Computed values

Ta at the Σ3(111)[1$\bar{1}$0] coherent twin boundary in fcc Rh, Rh-site substitution, solute areal density 1.33 nm⁻²; PBEsol + Landauer transport (remark: the same calculation in r2SCAN missed its lab check on pure metals' clean boundaries; may not be converged); solute-induced increase in specific grain boundary resistance 0.0662 fΩ m²; ASR (area-specific resistance) 0.144 fΩ m²; ⟨R⟩, average electron reflection probability 24.1 %; areal Landauer conductance 1.672 ×10¹⁵ S/m²